DFT results

Crystal; System; Functional; Remark; Bond dissociation energy D_0 [eV]
gas-phase dissociation CH2=C=CH2 → CH2C≡CH + H; parent molecule: allene; PBE0-D3(BJ)//ωB97X-D3(BJ); not checked against measurements; 3.76
gas-phase dissociation AlMe2(dmae) → AlMe(dmae) + CH3; dmae: 2-dimethylaminoethoxo; B2GP-PLYP-D3(BJ)//ωB97X-D3(BJ); not checked against measurements; 3.64
gas-phase bond fission of IrBr3 yielding IrBr2 + Br; -; ωB97M-V//ωB97X-D3(BJ); not checked against measurements; 1.82
gas-phase dissociation SnMe3(NHtBu) → SnMe2(NHtBu) + CH3; -; B2GP-PLYP-D3(BJ)//ωB97X-D3(BJ); not checked against measurements; 2.78
gas-phase dissociation BCl2(dmp) → BCl2 + dmp; dmp: 3-dimethylaminopropyl; r2SCAN-D4//ωB97X-D3(BJ); not checked against measurements; 4.93
the gas-phase dissociation Si(OMe)3(OEt) → Si(OMe)2(OEt) + OCH3; -; r2SCAN-D4//ωB97X-D3(BJ); not checked against measurements; 4.96
loss of OH from TiCl(OH) to give TiCl in the gas phase; -; B2GP-PLYP-D3(BJ)//ωB97X-D3(BJ); not checked against measurements; 5.34
gas-phase dissociation MoCpMe → MoMe + Cp; -; CCSD(T)//ωB97X-D3(BJ); "not checked against measurements; some of this molecule's thresholds have a large triples correction"; 3.48
the gas-phase dissociation InCl2(NMe3) → InCl(NMe3) + Cl; -; ωB97M-V//ωB97X-D3(BJ); not checked against measurements; 2.44
gas-phase dissociation TaF5(NCMe) → TaF5 + MeCN; NCMe: acetonitrile; B2GP-PLYP-D3(BJ)//ωB97X-D3(BJ); not checked against measurements; 1.04
gas-phase bond fission of SbCl3(OH2) yielding SbCl2(OH2) + Cl; -; PBE0-D3(BJ)//ωB97X-D3(BJ); not checked against measurements; 3.43
the gas-phase dissociation ClF3 → ClF2 + F; -; CCSD(T)//ωB97X-D3(BJ); not checked against measurements; 1.96